Simulation summary

- Lu₂S [P3̄m1, #164]: anisotropic Eliashberg theory in PBEsol superconducting critical temperature T_c (anisotropic Migdal–Eliashberg) 0.1 K